Simulation summary

Formula; Space group; Functional; Result
Y2CoAgC; No. 123; r²SCAN; largest spin moment within a sphere 1.04 μB
BaLaCrTiO6; F-43m; r2SCAN+U; largest spin moment within a sphere 2.36 μB
CaFeGa4; No. 51; r²SCAN; largest spin moment within a sphere 1.80 μB
ScFeZn11; No. 12; r²SCAN; largest spin moment within a sphere 2.63 μB
Ba3CePu2O9; No. 164; r2SCAN+U; largest spin moment within a sphere 3.54 μB
Rb2RuBrCl5; I4mm; r2SCAN+rVV10; largest spin moment within a sphere 1.35 μB
CrRu5Al4; No. 123; r²SCAN; largest spin moment within a sphere 1.91 μB
Mn2Rh4GaAl; No. 123; r²SCAN; largest spin moment within a sphere 3.91 μB
CrSb2F; No. 139; r²SCAN; largest spin moment within a sphere 3.56 μB
La5Fe2B6; No. 166; r²SCAN; largest spin moment within a sphere 1.93 μB
Mg2FeB6; No. 55; r²SCAN; largest spin moment within a sphere 0.73 μB
LiNbO3-type LiReO3; -; r²SCAN; "largest spin moment within a sphere 0.59 μB; best other order less best altermagnet -27 meV per magnetic atom"
CrNiGe; No. 189; r²SCAN; largest spin moment within a sphere 3.21 μB
TiTa2O6; No. 12; r2SCAN+U; largest spin moment within a sphere 0.66 μB
α1-chromium(II) diphosphate; -; r2SCAN+U; "largest spin moment within a sphere 3.15 μB; best other order less best altermagnet -0.5 meV per magnetic atom"
LaFeC; Fmmm; r2SCAN+rVV10; largest spin moment within a sphere 1.22 μB